Simulation summary

Ti4MoC5 [R-3m, #166]
functional: r2SCAN
total magnetic moment per atom: 0.0 μB/atom

MnCoB3 [Cmcm, #63], (131)-oriented surface
functional: RPBE
H adsorption energy (RPBE): -0.289 eV
CO adsorption energy (RPBE): -1.33 eV
difference in adsorption energy (H minus CO) calculated with the RPBE functional: 1.04 eV

Th2AuZn3 [Fmmm]
functional: r2SCAN
total magnetic moment per atom: 0.0 μB/atom

Ti2SiN [P63/mmc, #194], (10-10)-oriented surface
functional: RPBE
H adsorption energy (RPBE): -0.11 eV

Ca3Pd4Bi8 [Pbam], interstitial Cd
functional: r2SCAN+rVV10
net cell magnetic moment change ΔM for one added Cd atom: 0.00 μB

Ni5Al3 [Cmmm, #65], (010)-oriented surface, NM calculation
functional: r2SCAN
E_surf: 2.2 J/m2

Ba3Dy4O9 [R32, #155]
functional: r2SCAN
elongation ratio of the Wulff shape: 1.04
equilibrium morphology flatness: 1
Wulff area fraction of the main facet family: 48 %
surface energy weighted by Wulff facet area fractions: 0.96 J/m2
E_f of a 5 nm nanoparticle: -3.352 eV atom⁻¹
sphericity of the Wulff shape: 0.921

LuNi2Ge2 [I4/mmm], (103) surface, no spin
functional: r2SCAN
E_surf: 1.2 J/m2